Calculated properties

compound & space group & case & functional & remark & γ$_{surf}$ [J/m^2] \\
\hline
Sc$_3$SiTe$_2$(010) surface & C2/m, No. 12 & 18.0-Å-thick slab & PET-OMat-S (machine-learned potential) & - & 1.3 \\
Li4CuNCl2 & Immm & (010) surface, 14.7 Å film & PET-MAD-S 1.6+D3(BJ) (machine-learned potential) & - & 0.5 \\
SrGeN$_2$(001) surface & P2$_1$/c, No. 14 & 7.9-Å-thick slab & SCAN+rVV10 & doubtful: it includes the strain energy of another functional's geometry & 1.4 \\
Fe4Co3Pd & I4/mmm & (100) surface, 5.8 Å film & PBEsol & - & 2.5 \\
Sc$_4$BBi$_2$(001) surface & I4/mmm, No. 139 & 15.0-Å-thick slab & HISS+SOC & doubtful: it includes the strain energy of another functional's geometry & 0.5 \\
TiNb$_2$Ge$_2$(100) surface & P4/mbm, No. 127 & 6.7-Å-thick slab & r²SCAN & - & 2.5 \\
VRu$_3$Si$_2$(110) surface & P4/mmm, No. 123 & 8.2-Å-thick slab & rMS-RPBEl & doubtful: it includes the strain energy of another functional's geometry & 2.1 \\
La$_2$NiAu$_2$(010) surface & C2/m, No. 12 & 4.0-Å-thick slab & r²SCAN+rVV10 & doubtful: it includes the strain energy of another functional's geometry & 1.2 \\
Au$_2$Cu$_8$Si(100) surface & C2/m, No. 12 & 19.0-Å-thick slab & PBEsol & - & 1.6 \\
CoNi$_2$Zn(110) surface & P4/mmm, No. 123 & 3.6-Å-thick slab & optPBE-vdW & doubtful: it includes the strain energy of another functional's geometry & 1.9 \\
Fe$_8$Pt(100) surface & I4/mmm, No. 139 & 4.3-Å-thick slab & HISS & doubtful: it includes the strain energy of another functional's geometry & 1.7 \\
HfOsAs(10-10) surface & P-62m, No. 189 & 16.9-Å-thick slab & MACE-MPA-0 (machine-learned potential) & doubtful & 1.9 \\
WNi$_2$(110) surface & Immm, No. 71 & 10.6-Å-thick slab & HISS & doubtful: it includes the strain energy of another functional's geometry & 2.9 \\
CaCuBi(010) surface & Pnma, No. 62 & 9.2-Å-thick slab & r²SCAN & doubtful & 0.7 \\
InGaP2 & Cm & (010) surface, 6.0 Å film & r²SCAN+SOC & doubtful: it includes the strain energy of another functional's geometry & 0.8 \\
Fe$_3$Co$_2$Ni$_3$(110) surface & P4mm, No. 99 & 5.2-Å-thick slab & r²SCAN & - & 2.5 \\
Rh$_3$Ni$_2$CuAl$_6$(001) surface & C2/m, No. 12 & 6.2-Å-thick slab & r²SCAN & - & 1.7 \\
ordered Mg$_{0.25}$Hg$_{0.75}$Te(11-20) surface & R3m, No. 160 & 4.6-Å-thick slab & HSEsol & doubtful: it includes the strain energy of another functional's geometry & 0.2 \\
NiAgBi$_2$(10-10) surface & P-3m1, No. 164 & 11.1-Å-thick slab & PBEsol & - & 0.7 \\
Pd8CuGe2 & Immm & (001) surface, 11.5 Å film & HSE06 & doubtful: it includes the strain energy of another functional's geometry & 1.4 \\
Cu2HgIn2S5 & Cm & (010) surface, 7.9 Å film & TM & doubtful: it includes the strain energy of another functional's geometry & 0.4 \\
MnNi$_5$(100) surface & Cmmm, No. 65 & 5.2-Å-thick slab & MACE-MPA-0 (machine-learned potential) & - & 2.5 \\
HgZn$_2$S$_2$Se(11-20) surface & P3m1, No. 156 & 6.0-Å-thick slab & r²SCAN & - & 0.4 \\
PtPd$_3$(11-20) surface & P-6m2, No. 187 & 5.5-Å-thick slab & HSE06 & doubtful: it includes the strain energy of another functional's geometry & 1.7 \\